[optB88-vdW] AgSn2TeSe3 (No. 166): mean density of states in a window of roughly ±0.4 eV centred on E_F = 0.424 states/eV per atom
[r²SCAN] Pd3Ni3In14 (R3m): mean density of states in a window of roughly ±0.4 eV centred on E_F = 0.255 states/eV per atom
[r²SCAN] Y3Fe2Ge7 (No. 10): mean density of states in a window of roughly ±0.4 eV centred on E_F = 0.542 states/eV per atom
[HSEsol] Zr2Si (No. 140): mean density of states in a window of roughly ±0.4 eV centred on E_F = 0.378 states/eV per atom
[r²SCAN] Ge7C5 (No. 8), Mn atom occupying a Ge lattice site (site 5 of 7), 1/21 substitution: mean density of states in a window of roughly ±0.4 eV centred on E_F = 0.157 states/eV per atom, spin polarisation near the Fermi level = 12.15 %, net spin magnetic moment per cell = 4.045 μB, max. atomic spin moment m_s = 3.293 μB
[HSE] Mg3AgZn8 (No. 156), neutral missing Mg atom (next to 4 Mg and 12 Zn), 36-atom supercell: mean density of states in a window of roughly ±0.4 eV centred on E_F = 0.205 states/eV per atom
[HSEsol] Ta3Ru2Al (No. 123): mean density of states in a window of roughly ±0.4 eV centred on E_F = 0.462 states/eV per atom
[mBEEF] UNi4Sn (No. 216): mean density of states in a window of roughly ±0.4 eV centred on E_F = 1.199 states/eV per atom, spin polarisation near the Fermi level = 49.83 %, max. atomic spin moment m_s = 1.399 μB
[HSE] Sr3Ru4Sn4 (No. 217), Pb atom occupying a Sn lattice site, 25% Pb substitution: mean density of states in a window of roughly ±0.4 eV centred on E_F = 0.519 states/eV per atom
[r²SCAN] Hf2NbAl (No. 63): mean density of states in a window of roughly ±0.4 eV centred on E_F = 0.877 states/eV per atom
[r2SCAN+rVV10] HfCrSi (No. 62), Y atom occupying a Hf lattice site, 1/8 substitution: mean density of states in a window of roughly ±0.4 eV centred on E_F = 0.522 states/eV per atom
[TM] PtSeTe (No. 12): mean density of states in a window of roughly ±0.4 eV centred on E_F = 0.353 states/eV per atom
[N12] Sc2Rh4ZnSn (No. 166), Al atom occupying a Zn lattice site, 1/4 substitution: mean density of states in a window of roughly ±0.4 eV centred on E_F = 0.437 states/eV per atom
[r²SCAN] ZrTaNb2 (No. 123): mean density of states in a window of roughly ±0.4 eV centred on E_F = 1.416 states/eV per atom
[N12] ZrRu6P4 (No. 187), neutral missing P atom (6-fold site), 33-atom supercell: mean density of states in a window of roughly ±0.4 eV centred on E_F = 0.531 states/eV per atom
[vdW-DF3-opt2] Rh3Cu (No. 139), Ag atom occupying a Cu lattice site, 25% Ag substitution: mean density of states in a window of roughly ±0.4 eV centred on E_F = 1.518 states/eV per atom
[r2SCAN-L] LaGaBi2 (No. 191), Te atom occupying a Bi lattice site (next to 4 Bi and 4 La), 1/24 substitution: mean density of states in a window of roughly ±0.4 eV centred on E_F = 0.288 states/eV per atom
[r2SCAN-L] RuRhPtAl3 (No. 38), neutral missing Al atom (next to 6 Al, 2 Pt, 4 Rh and 2 Ru), 24-atom supercell: mean density of states in a window of roughly ±0.4 eV centred on E_F = 0.235 states/eV per atom
[OFR2] Fe2Ir4GaAl (P4/mmm), Ag substituting for Ir, 1 in 16: mean density of states in a window of roughly ±0.4 eV centred on E_F = 0.667 states/eV per atom, spin polarisation near the Fermi level = -60.97 %, net spin magnetic moment per cell = 33.3 μB, max. atomic spin moment m_s = 3.174 μB
[r²SCAN] SrPdAg4 (P-6m2), Pt substituting for Pd, 1 in 6: mean density of states in a window of roughly ±0.4 eV centred on E_F = 0.286 states/eV per atom
[HSE] Mg14NbCu (No. 187), neutral missing Mg atom (next to 2 Cu and 10 Mg), 48-atom supercell: mean density of states in a window of roughly ±0.4 eV centred on E_F = 0.359 states/eV per atom
[HSE] Ni2AuSe3 (No. 164), Pd atom occupying a Ni lattice site (6-fold site), 1/12 substitution: mean density of states in a window of roughly ±0.4 eV centred on E_F = 0.168 states/eV per atom
[LDA] Ti8Al4C3N (P2/m), neutral N interstitial, 32-atom cell: mean density of states in a window of roughly ±0.4 eV centred on E_F = 0.415 states/eV per atom
[r²SCAN] Si2C (No. 119), Ga atom occupying a Si lattice site (next to 4 C), 1/20 substitution: mean density of states in a window of roughly ±0.4 eV centred on E_F = 0.137 states/eV per atom
[r2SCAN+rVV10] HfMnInS3 (No. 63), neutral missing S atom (4-fold site), 36-atom supercell (remark: not the ground state): mean density of states in a window of roughly ±0.4 eV centred on E_F = 0.276 states/eV per atom, spin polarisation near the Fermi level = -68.69 %, net spin magnetic moment per cell = 22.54 μB, max. atomic spin moment m_s = 3.963 μB
[r²SCAN] Ti7Nb3Ga3Sb3 (No. 189), Pb atom occupying a Sb lattice site, 1/6 substitution: mean density of states in a window of roughly ±0.4 eV centred on E_F = 0.753 states/eV per atom
[r2SCAN+D3(BJ)-ATM] Sc5Si2Sb (No. 69), Ti atom occupying a Sc lattice site (9-fold site), 1/20 substitution: mean density of states in a window of roughly ±0.4 eV centred on E_F = 0.825 states/eV per atom, spin polarisation near the Fermi level = 29.64 %, net spin magnetic moment per cell = 10.18 μB, max. atomic spin moment m_s = 1.021 μB
[r2SCAN+rVV10+SOC] TaWN2 (No. 36), Hf atom occupying a Ta lattice site, 1/8 substitution: mean density of states in a window of roughly ±0.4 eV centred on E_F = 0.364 states/eV per atom
[HSE] YPt2Ge (No. 62), In atom occupying a Ge lattice site, 1/8 substitution: mean density of states in a window of roughly ±0.4 eV centred on E_F = 0.267 states/eV per atom
[r²SCAN] MnPd8 (No. 139), neutral Mn-on-Pd antisite (next to 2 Mn and 10 Pd), 27-atom supercell: mean density of states in a window of roughly ±0.4 eV centred on E_F = 0.874 states/eV per atom, spin polarisation near the Fermi level = -2.18 %, net spin magnetic moment per cell = 22.39 μB, max. atomic spin moment m_s = 4.100 μB
[GGA-PBEsol] Hf2Zr2Ti3N7 (No. 160), O atom occupying a N lattice site (site 2 of 7), 14.3% O substitution: mean density of states in a window of roughly ±0.4 eV centred on E_F = 0.381 states/eV per atom
[r2SCAN+SOC] Ta5Nb3C2N2 (No. 156): mean density of states in a window of roughly ±0.4 eV centred on E_F = 0.369 states/eV per atom